{"compound": "H-Ge(100) surface (2×1, 1 H on each dimer atom)", "system": "etch step (*Ge)2(*GeH)Ge• + CF4(g) → (*Ge)2(*GeH)GeF + CF3(g) (the dangling bond taking F from CF4), computational cell spanning 1.28 nm² in the surface plane", "method": "transition-state theory on HSE06-D3(BJ)//r²SCAN+rVV10 with a ωB97M-V cluster correction", "remark": "r2SCAN+rVV10 missed its lab check on barriers; semilocal DFT tends to lower or remove radicals' barriers", "log10 of the rate of passage through the TS in s⁻¹ per free site from the gas-phase reactant at 1 Torr and 25 °C": -27.3, "log10 of the rate of passage through the TS in s⁻¹ per free site from the gas-phase reactant at 1 Torr and 250 °C": -14.0, "log10 of the rate of passage through the TS in s⁻¹ per free site from the gas-phase reactant at 1 Torr and 600 °C": -6.7, "common logarithm of the rate coefficient in s⁻¹ for crossing the barrier from the adsorbed state at 25 °C": -19.6, "common logarithm of the rate coefficient in s⁻¹ for crossing the barrier from the adsorbed state at 250 °C": -5.5}
{"compound": "HCl on Cl-precovered Rh(211) (5.6 Cl/nm²)", "system": "1.07 nm² of surface per periodic cell", "method": "r²SCAN+rVV10//rev-vdW-DF2", "remark": "the same calculation in rev-vdW-DF2 missed its lab check on clean surfaces; the slab's lower magnetic state isn't used", "surface binding energy of the adsorbate, E_b (negative if bound) [eV]": -0.67}
{"compound": "F-covered monoclinic ZrO2(-111), 18.0 F atoms/nm²", "system": "reaction Zr(CH3CN)2* + 4 F* → Zr vacancy + ZrF4(CH3CN)2(g) at a top Zr atom (originally bonded to 6 F; already out on the surface, 6.4 Å from its lattice site), surface: rebuilt, cell area: 1.33 nm²", "method": "ωB97M-V//r²SCAN+rVV10", "remark": "not checked against measurements; a state may be metastable; includes a rearrangement of the surface; the surface has many rebuilt forms, and lower ones may exist; the surface is metastable, as it has a lower form", "energy required for desorption of the etch product [eV]": 4.27}
{"compound": "CHCHCCH* dissociation into C2H2* and CHC* on Ir(100)", "method": "rev-vdW-DF2", "remark": "this method missed its lab check", "E_TS − E_IS, with the adsorbed reactant as initial state [eV]": 1.20}
{"compound": "second intermediate in the aqueous cleavage of the Ti-O bond of Ti(OH)3-OTi(OH)3 (a cluster model of TiO2) by oxalic acid", "system": "3 further explicit waters, etchant at 1 mol/L, a path on which the metal first binds the new group; at this point: with the bond whole and a new group other than water on the metal", "method": "B3LYP-D4/C-PCM", "Ti–O_LG distance (LG: leaving group) [Å]": 1.861}
{"compound": "near-interfacial Si DB (three back bonds to O) with added S in a stack of SiO2 on {0001}-oriented 4H-SiC", "system": "4.6 Å into a-SiO2 from interface 1, SiO2/4H-SiC(0001) (Si face)", "method": "HSE06", "remark": "one site in one model; the site was built around H, so may be tight; a lower structure may be missing; not checked against measurements", "passivation reaction energy (negative if exothermic) exchanging atoms with orthorhombic S8 (Fermi level at mid-gap of 4H-SiC) [eV]": -0.28, "passivation reaction energy (negative if exothermic) from H2S, releasing H2 (Fermi level at mid-gap of 4H-SiC) [eV]": 0.15}
{"compound": "antipolar Pbca-HfO2 with 6.25% of the host cations replaced by barium and 6.25% by molybdenum", "system": "zero stress, one Hf28Ba2Mo2O64 special quasirandom structure (SQS)", "method": "PBEsol", "remark": "not checked against measurements", "energy relative to the polar orthorhombic Pca2_1 phase [meV per formula unit]": -7.3}
{"compound": "HfF4(100) slab", "system": "ligand transfer F* + AlCl3 → Cl* + AlFCl2, which hands Cl to a top Hf atom (originally bonded to 6 F), simulation cell with a 1.52 nm² cross-section parallel to the surface", "method": "ωB97M-V//r²SCAN+rVV10", "remark": "not checked against measurements", "adsorption energy E_ads prior to reaction, with negative values for exothermic adsorption [eV]": -1.79, "reaction energy from the separated reactants to the separated products [eV]": 0.00, "reaction energy to the adsorbed products, referenced to the separated reactants, excluding desorption [eV]": -2.00, "desorption energy of the gaseous reaction product [eV]": 1.99}